First-principles data

Crystal & Space group & System & Functional & Remark & Result \\
\hline
H at the coincidence-site interface formed by Cu(111) and wurtzite-type AlN(0001) with Al termination & - & 1 solute per 0.72 nm², 13:9 surface unit cell match, twist angle 13.9°, AlN strain -2.2% and -2.2% & RPBE & the same calculation in r2SCAN missed its lab check; an idealized interface, with no sites tried inside the AlN; the conductor would break within itself first & change in ideal work of separation per segregant atom, Rice-Wang thermodynamic model, segregant on the Cu fracture surface (negative if embrittling) -0.30 eV \\
ZnSe & - & nearest-neighbor V$_{Se}$–In$_{Zn}$ pair, lowest formation energy configuration for each q & r2SCAN & the pair may not be bound; not checked against measurements & relaxation volume for q = +3, E$_{F}$ at the VBM 40.9 Å³; relaxation volume in charge state +3 with the Fermi level at the conduction band minimum 72.5 Å³; formation energy shift per percent of tensile biaxial (001) strain, q = +3, at E$_{F}$ = E$_{V}$ -138 meV/%; rate of change of the formation energy with uniaxial-stress tensile strain along [110], q = +3, Fermi energy at the valence band edge, lowest value over orientations -71 meV/%; maximum strain derivative of the defect formation energy over orientations, uniaxial tension along [110], charge state +3, Fermi level at the VBM -68 meV/% \\
Ge dangling bond (backed by three O) with added OH near the interface of nitrided GeO2 on Ge(001) & - & 5.1 Å deep in a-GeO$_{2}$, measured from interface 1 & r2SCAN & one site in one model; the site was built around H, so may be tight; a lower structure may be missing; not checked against measurements & OH binding energy (positive = bound) vs. the free radical, charge state 0 before and after 4.51 eV; binding energy relative to an isolated OH radical (positive if bound), E$_{F}$ at the Ge conduction-band minimum 4.40 eV \\
reactant complex of the gas-phase ligand exchange MoO2(acac)2 + Zn(C2H5)2 → MoO2(C2H5)(acac) + Zn(C2H5)(acac) & - & singlet; acac: acetylacetonate & ωB97M-V//ωB97X-D3(BJ) & not checked against measurements & H$_{rel}$ (298 K, separated reactants as zero) -56.7 kJ/mol \\
a single Cr adatom at an A step (with a square microfacet) of Ag(111) & - & - & transition-state theory on PBEsol with r2SCAN+rVV10's prefactor & the same calculation in r2SCAN+rVV10 missed its lab check on barriers; the prefactor is assumed, and may be tenfold off & rate constant k(25 °C) per path for descent of the step by the exchange mechanism 3.8e+06 s⁻¹; rate constant k(100 °C) per path for descent of the step by the exchange mechanism 5.1e+07 s⁻¹; rate constant k(250 °C) per path for descent of the step by the exchange mechanism 9.9e+08 s⁻¹; rate constant k(400 °C) per path for descent of the step by the exchange mechanism 5.1e+09 s⁻¹ \\
C_Si with additional H in the near-interface region of SiO$_{2}$/4H-SiC(11$\bar{2}$0) & - & interface 1, depth 6.8 Å on the 4H-SiC side & HSE06 & one site in one model; shallow levels aren't counted & most stable defect charge state at the valence-band edge of 4H-SiC 1 e; stable charge q for a Fermi energy at the 4H-SiC conduction-band edge -1 e \\
complex of WOF$_{3}$ with GeH$_{3}$F produced in the gas-phase abstraction reaction between WOF$_{4}$ and GeH$_{3}$ & - & doublet state & r2SCAN-D4//ωB97X-D3(BJ) & not checked against measurements; strong spin-orbit coupling is left out & H$_{rel}$ (298 K, separated reactants as zero) -40.0 kJ/mol \\
cubic BAs & F-43m & vacancy of B next to interstitial H, charge 0, C3v symmetry & r2SCAN & - & bond length r(H–As) at the defect centre (64-site cell, one-point Brillouin-zone sampling) 1.508 angstrom; total spin moment m$_{spin}$ 2 μ_B \\
cobalt cluster (n = 4) on a bare alpha-phase MoO$_{3}$(010) substrate & - & putative global minimum, unreacted with the surface & r2SCAN+rVV10 & this method missed its lab check; may include a change of the surface itself; an atom lies within the surface; the flat form isn't level; the reference is hcp Co, though this method puts fcc lower & E$_{form}$ per atom (vs. bulk metal) 0.96 eV \\
Sb_6 cluster on the clean InP(110) surface & - & unreacted adsorbed state & rev-vdW-DF2 & the same calculation in r2SCAN+rVV10 missed its lab check & ΔE(upright or heaped − flat-lying) -0.45 eV \\
Si & Fd$\bar{3}$m, cubic & Ag interstitial at the perfect 60° dislocation, Burgers vector 1/2⟨110⟩, line along ⟨110⟩, glide plane (111), core structure: glide set, with a 5/7 ring and its core atoms paired along the line, one defect per 15.4 Å of line & HSE06 on r2SCAN geometries & not checked against measurements & lowest-formation-energy charge state in the dislocation core, E$_{F}$ at midgap 1 e; lowest-formation-energy charge state in the bulk crystal, E$_{F}$ at midgap 1 e \\
amorphous In-Ga-Zn-O (In:Ga:Zn = 2:3:1) & - & O atom (neighbours Ga at 1.83 Å (which has 4 O), Zn at 1.95 Å (4 O), Zn at 1.98 Å (4 O); 2.85 Å from the defect) at an O vacancy with one H 3.9 Å away (charge -1; as H on metal; the missing O was bonded to 1 In, 2 Ga and 1 Zn; the metals nearest to the vacant site are Zn at 1.5 Å, Ga at 1.8 Å, Ga at 2.1 Å, Zn at 2.6 Å and In at 3.6 Å) & r2SCAN ΔSCF & not checked against measurements; a learned potential made the glass; metals trap two of the electrons, and in HSE06 such forms are almost never as stable as charge +1; without the cell's charged background, about 0.2 eV higher per unit of positive charge & core-electron binding energy shift ΔCEBE of O 1s from the O mean in the defect-free film -0.41 eV \\